DFT results

1. trigonal HfSiC2 (P3m1): PBE mean electron effective mass 0.77 m_e